Computed values

formula & space group & system & theory & remark & energy in BEEF-vdW above the mixture of its competing phases [meV per atom] \\
\hline
Li$_2$PtAs & F$\bar{4}$3m, cubic & compare: mixture & BEEF-vdW against the same mixture & - & 60 \\
Co$_2$HfGe & Fm$\bar{3}$m, cubic & compare: mixture & BEEF-vdW against the same mixture & - & 39 \\
BaPt$_3$ & R$\bar{3}$m, rhombohedral & compare: mixture & BEEF-vdW against the same mixture & - & 25 \\
Ni2RhZn2 & Cmmm & compare: mixture & BEEF-vdW against the same mixture relaxed again & - & 43 \\
Ni$_3$Sb$_2$Se$_2$ & P$\bar{3}$m1, trigonal & compare: mixture & BEEF-vdW against the same mixture & - & 22 \\
Cs2PdCl4 & I4/mmm & compare: mixture & BEEF-vdW against the same mixture & relaxed again to a volume 12% larger than its try's & -70 \\
ScTi$_{10}$As$_{12}$ & P3m1, trigonal & compare: mixture & BEEF-vdW against the same mixture & - & 44 \\